DFT results

| crystal | space group | system | experimental value | theory | result |
|---|---|---|---|---|---|
| Ca2GePt2 | C2/c | - | - | r2SCAN meta-GGA | density 8.57 g/cm³; energy above competing phases -24 meV/atom; cohesive energy 4.91 eV/atom; states at Fermi level 0.46 per eV per atom |
| B2LuRh3 | P6/mmm | - | - | r2SCAN meta-GGA | highest vibration at Γ, without the longitudinal shift 606 cm⁻¹; lowest optical vibration 70 cm⁻¹; frequency of Lu in step with its own copies 74 cm⁻¹ |
| hexagonal zinc indium sulfide | P3m1 | - | ZnIn2S4 (phase not stated): band gap = 2.6 eV (single crystal, photoelectric measurements) | r²SCAN+rVV10 | calculated band gap 0.70 eV |
| Ag4Si4Y3 | Immm | - | - | r2SCAN meta-GGA | volume 19.2 Å³/atom |
| Na2BaH3Cl | I4mm | - | - | rev-vdW-DF2 | net moment 0.00 μB/atom |
| Br6GeMgRb2 | P21/c | - | - | HSE06 hybrid DFT | calculated band gap 3.79 eV |
| As5Li11Si6Te22 | P1 | gap: HSE06, wavelength: 589, thickness: 30 | - | an independent-particle absorption spectrum (r²SCAN+rVV10, shifted to HSE06's gap) | calculated height of the onset of absorption above the band gap 0.09 eV; refractive index at 589 nm 4.86; birefringence at 589 nm 0.529 |
| I4LiY | P2/m | - | - | r²SCAN+rVV10 | energy of formation -1.53 eV/atom |
| CaCs2O4Sn | P2/c | - | - | DD-r²SCANH with spin-orbit coupling | excess of the least direct gap over the band gap by DD-r2SCANH 0.00 eV |
| AsCV3 | Cmcm | - | - | r2SCAN meta-GGA | shear modulus 86 GPa; Young's modulus 225 GPa |
| beta-lead tellurite | - | - | PbTeO3 (monoclinic): density = 7.282 g/cm³ (X-ray density) | r2SCAN meta-GGA | density 7.36 g/cm³; energy above competing phases -10 meV/atom; cohesive energy 3.94 eV/atom |
| HRbTe | R3m | - | - | HSE06 hybrid DFT | calculated least direct gap 3.39 eV |